TS of the oxidative addition CoCl2(g) + CH3OH(g) → CoH(CH3O)Cl2(g), doublet PES by ωB97X-D3(BJ) -> O-H distance (breaking bond) 1.62 Å, O-H Mayer bond order (breaking bond) 0.23, Co-O distance (forming bond) 1.74 Å, Co-O Mayer bond order (forming bond) 0.86, Co-H distance (forming bond) 1.44 Å, Co-H Mayer bond order (forming bond) 0.68
the transition state of the gas-phase oxidative addition Ir(Me-amd)(CO)2 + H2O → IrH(Me-amd)(OH)(CO)2, singlet path; Me-amd: N,N'-dimethylacetamidinate by ωB97X-D3(BJ) -> O-H distance (breaking bond) 1.36 Å, O-H Mayer bond order (breaking bond) 0.38, Ir-O distance (forming bond) 2.10 Å, Ir-O Mayer bond order (forming bond) 0.53, Ir-H distance (forming bond) 1.65 Å, Ir-H Mayer bond order (forming bond) 0.60